Calculated properties

With r2SCAN meta-GGA, we obtain for O vacancy with 2 added H atoms near the amorphous Al2O3/amorphous InGaZnO4 interface (1.2 Å into the amorphous Al2O3 from interface 1) (remark: one site in one model; one charge is only metastable; the passivant doesn't stay bonded at the defect; includes a wider rearrangement of the stack; its depth differs with its charge; the same calculation in HSE06 missed its lab check) a +2/0 CTL referenced to the VBM of amorphous InGaZnO4 of 2.99 eV.
Calculations on 1,2,4-triazole adsorbed on pristine Mo(110) (1.12 nm² cell, gas at 10 Pa) with transition-state theory on rev-vdW-DF2//r2SCAN+rVV10 (remark: this method missed its lab check on desorption) yield a log10(equilibrium coverage) of the molecularly adsorbed species at 250 °C, as a fraction of sites and with reactions neglected of 0.0.
Calculations on a recoiling Ge atom in SiGe (F-43m) (bonded to 4 Si, 144-atom cell at 0 K, kicked about 3° off [110], 33° from pointing at a bonded neighbour, on a line that passes 0.2 Å from the Ge atom 3.9 Å ahead, one trajectory after a recoil of 27.1 eV) with r2SCAN molecular dynamics yield a primary knock-on atom (PKA) kinetic energy Ek at a simulation time of 58.26 fs of 3.20 eV, a primary knock-on atom (PKA) kinetic energy Ek at a simulation time of 88.98 fs of 1.53 eV and a primary knock-on atom (PKA) kinetic energy Ek at a simulation time of 132.22 fs of 0.64 eV.
Calculations on a Ga atom (bonded to 5 O at 1.86 to 2.11 Å) in amorphous InGaZnO4 (defect-free, quenched sample 6) with r2SCAN meta-GGA (remark: such values missed their lab check; a learned potential made the glass) yield a ⁷¹Ga quadrupolar coupling constant C_Q of 21.8 MHz and an EFG asymmetry parameter η of 0.22.
With r2SCAN+rVV10//rev-vdW-DF2, we obtain for the reaction CNC* → CN* + C* on Co(0001) (remark: the same calculation in rev-vdW-DF2 missed its lab check) an ETS − EIS, with the adsorbed reactant as initial state of 0.47 eV.
With RPBE ΔSCF on r2SCAN+rVV10 geometries, we obtain for an O atom (bonded to 3 W of the surface) of reacted NO (split into N (on W) and O (on W)) on bare W(110) surface (coverage 0.88 per nm²) (remark: not checked against measurements; other products may be lower) a shift in O 1s core ionisation energy (binding energy plus adsorbate-free surface work function) relative to oxygen attached to 2 H in H2O gas of -4.58 eV.
Calculations on a surface O atom (bonded to H and Si, and to Sn of the adsorbate; donating an H bond to O; level with the adsorbate-free surface's top heavy atom) beside the adsorbed product of the step Sn-O-H* + HfCl4 → Sn-O-HfCl3* + HCl (earlier: SnCl4 binds at O-H and loses Cl as HCl, then H2O replaces the grafted group's Cl with OH, releasing HCl (three times)) on silanol-terminated SiO2 (α-cristobalite, (101) face) with 4.9 single ≡Si–OH sites per nm² (coverage 0.61 per nm²) with PBEsol ΔSCF on r2SCAN+rVV10 geometries (remark: its lab check passed, but had no case like this; the product may have lower forms) yield an O 1s binding energy (referenced to the vacuum level of the adsorbate-free surface, calibrated to one measured line) of 539.70 eV and a ΔBE(O 1s) vs. the substrate peak of 1.76 eV.
Calculations on an In atom (bonded to 6 O; 3.48 Å from the defect) at an O vacancy holding two H (charge 0; as two H on metals; the missing O was bonded to 1 In and 2 Zn; nearest metals Zn at 2.2 Å, In at 2.2 Å, Zn at 2.4 Å, In at 2.9 Å and Zn at 3.2 Å) in amorphous indium gallium zinc oxide with an atomic ratio of In:Ga:Zn = 2:1:3 with r2SCAN meta-GGA (remark: such values missed their lab check, which had only other elements; a learned potential made the glass) yield a ¹¹⁵In nuclear quadrupole coupling constant (C_Q) of -87 MHz and an EFG asymmetry parameter η of 0.27.
With PBEsol ΔSCF on r2SCAN geometries, we obtain for an N atom (bonded to 6 Ta at 2.17 to 2.27 Å; 4.4 Å into the electrode from the electrode's outer plane) in a stack of amorphous Al2O3 capacitor with TaN(001) electrodes and 4.8 excess O atoms per nm² (remark: atoms' shifts narrowly missed their lab check; one small model of the interface; the stack has a lower, rebuilt form) a N 1s core-electron binding energy (CEBE) from the Fermi level, with one-line calibration to experiment of 398.43 eV, a ΔEB(N 1s) relative to the mean line inside the electrode of 0.00 eV, a ΔEB(N 1s, initial state) relative to the electrode interior mean of 0.00 eV and a screening part of the N 1s XPS chemical shift, measured from the mean peak position inside the electrode of 0.00 eV.
Calculations on HfCp2Me2 adsorbed on hydroxylated monoclinic ZrO2(-111), with 4.5 bridging OH per nm² (coverage 0.75 per nm², intact) with ωB97M-V//r2SCAN+rVV10 (remark: not checked against measurements; a bond of the surface opens) yield an Ead (negative values indicate attraction to the surface) of -1.12 eV.
Calculations on an adlayer of atomic C on Ni/Si-terminated NiSi(111) (1.16 nm² cell) with r2SCAN+rVV10//rev-vdW-DF2 (remark: not checked against measurements; the surface itself rearranges; at best metastable in rev-vdW-DF2; lies above a mixture of thinner and denser layers in rev-vdW-DF2) yield a mean reaction energy per adsorbate for forming the adlayer from CH4(g) and H2(g), at 12.1 nm⁻² of 2.47 eV.
With scalar-relativistic PBE0, we obtain for an isolated pair of neutral He and Ca atoms (lowest electronic state found, relative to the separate atoms) (remark: not checked against measurements) an interatomic potential energy U(r) at r = 0.6 Å of 81.41 eV, an interatomic potential energy U(r) at r = 0.7 Å of 53.13 eV, an interatomic potential energy U(r) at r = 0.8 Å of 36.56 eV, an interatomic potential energy U(r) at r = 0.9 Å of 25.72 eV, an interatomic potential energy U(r) at r = 1 Å of 18.09 eV and an interatomic potential energy U(r) at r = 1.1 Å of 12.63 eV.
With DFT-LDA, we obtain for a parallel bilayer of CdI2-type CaCl2 on InSe sliding from AbbA BcA to AbbA CaB stacking (sites lettered from the bottom, anions in capitals, strained to a common lattice) (remark: not checked against measurements; the LDA lacks long-range dispersion) an interlayer binding energy (in AbbA CaB stacking) of 7.92 meV/Å².
Calculations on an O atom (bonded to 2 Ga and 1 Zn; 2.49 Å from the defect) at an O vacancy holding one H (charge -1; as H on metal; the missing O was bonded to 2 Ga and 1 Zn; nearest metals In at 1.8 Å, Zn at 2.1 Å, Ga at 2.7 Å, In at 3.0 Å and Ga at 3.1 Å) in amorphous indium gallium zinc oxide with an atomic ratio of In:Ga:Zn = 1:1:2 with LAK on r2SCAN geometries (remark: such values missed their lab check; a learned potential made the glass; it may ionize in a larger cell; metals trap two of the electrons, and in HSE06 such forms are almost never as stable as charge +1) yield a NQCC C_Q for ¹⁷O of 5.60 MHz.
Calculations on the aqueous H2O + SiF3(OB(OH)2) reaction that gives B(OH)3 + SiF3(OH) (undissociated molecules at 1 mol/L in pure water, no explicit solvent) with LC-ωPBE-D3(BJ)/SMD//B3LYP-D4 (remark: checked against only a few measurements) yield a ΔrG(25 °C) of -15.1 kJ mol⁻¹.
With HSE06 on r2SCAN geometries, we obtain for tin replacing gallium at the intrinsic stacking fault on the (111) plane in GaN (gallium(III) nitride) (F-43m) (charge +1) (remark: not checked against measurements) a dopant segregation energy at the site closest to the fault plane, taken from the side of the polar fault with the lower dopant energy, negative values meaning segregation is favored of 0.076 eV and a dopant segregation energy at the most favorable site near the fault, taken from the side of the polar fault with the lower dopant energy, negative values meaning segregation is favored of -0.010 eV.